Simulation summary

When trigonal copper hafnium phosphide Cu<sub>2</sub>HfP<sub>2</sub> [No. 164] is calculated with PBEsol, the stiffness matrix element C33 is 244.0 GPa, the stiffness matrix element C44 is 55.85 GPa, the Poisson's ratio (Voigt–Reuss–Hill average) is 0.305, the aggregate compressional wave velocity V<sub>P</sub> is 5.376 km s⁻¹, the transverse acoustic velocity v<sub>T</sub> in polycrystalline form is 2.847 km s⁻¹ and the Debye temperature derived from elastic moduli is 385.4 K.
We ran PBEsol on trigonal In<sub>5</sub>AlP<sub>4</sub>As<sub>2</sub> [No. 156] and found that its bulk modulus K is 59 GPa.
We ran r2SCAN on cristobalite-type BAsO4 [I-4] (-1.2% biaxial strain in the (110) plane) and found that its E(ε) − E(0) is 1.758 meV per atom and its avg. in-plane stress (+ = tension) is -1.645 GPa.
When monoclinic ordered Ba<sub>0.5</sub>Sr<sub>1.5</sub>TeBr<sub>2</sub> [No. 6] is calculated with r2SCAN+D3(BJ), the V/N is 38 Å³ per atom.
When MoSi2-type Au<sub>2</sub>Al is calculated with PBEsol, the density of electronic states g(E) within roughly 0.2 eV on either side of the Fermi level is 0.235 states/eV per atom and the avg. Fermi velocity v<sub>F</sub> is 11.56 10⁵ m/s.
We ran HSE06 on NaZnP [P4/nmm] and found that its theoretical smallest valence-to-conduction band gap at the same k-point is 1.652 eV.
When trigonal barium nickel zinc chloride BaNiZnCl<sub>6</sub> [No. 149] is calculated with PBEsol, the net spin moment is 0.2 μB/atom.
When tetragonal CaRhSn intermetallic [No. 129] is calculated with r2SCAN, the unit-cell parameter a is 4.445 angstrom, the lattice parameter c is 7.050 angstrom, the crystallographic density D<sub>x</sub> is 6.240 g/cm3, the ⟨d<sub>NN</sub>⟩ is 2.818 angstrom and the average distance d<sub>avg</sub> from Ca to the 8 nearest atoms is 3.165 angstrom.
When hexagonal mercury monoxide (+4.5% biaxial strain in the (11-20) plane) is calculated with r2SCAN+D3(BJ) (remark: doubtful), the ⟨d<sub>NN</sub>⟩ is 2.027 angstrom, the minimum distance from Hg to its nearest neighbors is 2.026 angstrom and the longest Hg bond length in the first coordination shell is 2.030 angstrom.
We ran PBEsol+DMFT on tetragonal Ir<sub>5</sub>Co intermetallic [No. 123] and found that its theoretical electronic band gap is 0.0 eV.
We ran PET-MAD-S 1.6 (machine-learned potential) on trigonal ordered Mg<sub>0.6</sub>Zn<sub>0.4</sub> [No. 164] and found that its V/N is 20 Å³ per atom.
We ran WC on monoclinic CuAlSSe [No. 9] and found that its theoretical electronic band gap is 1.2 eV.